First-principles data

Ga dangling bond back-bonded to three N atoms near the interface of SiO<sub>2</sub> on the polar faces of GaN, 0.7 Å into the GaN from interface 1, the Ga face, (0001), of GaN against SiO2, total charge 0, reaction: among the atoms of Ga-H + HCl, a step that breaks Ga-H and O-H and forms Ga-Cl and H-H by r2SCAN+rVV10 (remark: one path at one site in one model; not checked against measurements) → reaction energy (final less initial state) -0.14 eV
intact Si-O bond near the interface of nitrided SiO<sub>2</sub> on Si(001), 0.9 Å into the amorphous SiO2 from interface 1, total charge 0, reaction: among the atoms of Si-O + HF, a step that breaks F-H and forms Si-F and O-H by r2SCAN+rVV10 (remark: one path at one site in one model; not checked against measurements) → reaction energy (final less initial state) 1.00 eV
oxygen vacancy near the GeO<sub>2</sub>/Ge(001) interface, 5.1 Å into the amorphous GeO2 from interface 2, total charge 0, reaction: Ge-Ge + H2O → Ge-OH + H-Ge by r2SCAN+rVV10 (remark: one path at one site in one model; may include a change elsewhere in the stack; not checked against measurements) → reaction energy (final less initial state) -0.58 eV
vacant oxygen site near the boundary between amorphous SiO<sub>2</sub> and the (-201) face of β-phase Ga<sub>2</sub>O<sub>3</sub>, 0.4 Å into the amorphous SiO2 from interface 1, total charge +1, reaction: H in the O vacancy → the vacancy + H on a nearby anion by HISS (remark: one path at one site in one model; an end point may not be fully relaxed; the path dips below its start; the products have a lower arrangement; not checked against measurements) → reaction energy (final less initial state) 2.76 eV
ordinary Si-N bond near the interface of Si<sub>3</sub>N<sub>4</sub> with Si(001), 0.5 Å into the Si from interface 1, total charge 0, reaction: among the atoms of Si-N + HF, a step that breaks F-H and forms Si-F and N-H by HSE06 (remark: one path at one site in one model; not checked against measurements) → reaction energy (final less initial state) -0.12 eV
•Si≡Si3 defect near the HfO<sub>2</sub>/Si(001) interface, 0.7 Å into the Si from interface 2, the lower (001) face of Si against HfO2, total charge 0, reaction: among the atoms of Si-H + HCl, a step that breaks Si-H, O-H and Hf-Cl and forms Si-Cl, Hf-Cl, Hf-H and H-H by r2SCAN (remark: one path at one site in one model; not checked against measurements) → reaction energy (final less initial state) -0.16 eV
O vacancy near the interface of orthorhombic Hf<sub>0.5</sub>Zr<sub>0.5</sub>O<sub>2</sub>(100) on amorphous SiO<sub>2</sub>, 1.8 Å into the orthorhombic Hf0.5Zr0.5O2 from interface 1, total charge +2, reaction: H in the O vacancy + H on a nearby anion → the vacancy + H2 by HISS (remark: one path at one site in one model; the vacancy has moved by the end; may include a change elsewhere in the stack; the reactants have a lower arrangement; not checked against measurements) → reaction energy (final less initial state) -3.10 eV
Si•(Si₂Ge) dangling bond near the HfO<sub>2</sub>/SiO<sub>2</sub>/Si<sub>0.75</sub>Ge<sub>0.25</sub>(001) interface with the Si<sub>0.75</sub>Ge<sub>0.25</sub> held to the Si in-plane lattice, 0.4 Å into the Si0.75Ge0.25 from interface 1, the upper (001) face of Si0.75Ge0.25 against SiO2, total charge 0, reaction: Si-H + H2O → Si-OH + H2 by HISS (remark: one path at one site in one model; the molecule starts bonded to another atom; the products have a lower arrangement; not checked against measurements) → reaction energy (final less initial state) 1.60 eV